When a bilayer with WSe<sub>2</sub> on top of ZrSe<sub>3</sub> is calculated with r2SCAN+rVV10 with HSE06 band edges (remark: this method failed a lab check: barrier for holes), the ΔE<sub>v</sub> (bottom layer relative to the top layer) is -0.534 eV.

We ran r2SCAN+rVV10 on Pca2<sub>1</sub> ZrO<sub>2</sub> (100) with an I4<sub>1</sub>/a BaMoO<sub>4</sub> (101) overlayer and found that its ideal work of separation is 0.64 J m⁻², its minimum atom–atom distance between film and substrate is 2.20 Å and its dipole potential step across the interface is -2.08 eV.

When CoSi<sub>2</sub>(001) contact to Si(001) with a seven-fold interface and boron substituted for silicon there (areal density 1.69 × 10¹⁴ cm⁻²) is calculated with r²SCAN (remark: another sort of site lies lower; the contact is strongly strained; an idealized interface; this method failed its lab check), the energy of the substitutional solute deep inside the Si region, relative to the primary interface site is 0.32 eV, the energy at the substitutional site in the seventh Si atomic layer relative to the main interface site is 0.21 eV, the energy change on moving the impurity from the main interface site to a substitutional site in the third atomic layer of Si is 0.01 eV, the E(Si site, 2nd atomic layer of Si) − E(main interface site) is 0.00 eV, the substitutional impurity energy in the first atomic plane of silicon, referenced to the principal interfacial site is 0.12 eV and the relative energy (substituting for Co in atomic layer 3 of CoSi<sub>2</sub>, vs. main interface site) is -0.47 eV.

We ran r2SCAN+rVV10 on R-3m Sb<sub>2</sub>Te<sub>3</sub> (0001) with an I4/mmm Pt<sub>2</sub>Si (101) overlayer (remark: this method failed a lab check: work of separation) and found that its ideal work of separation is 0.89 J m⁻².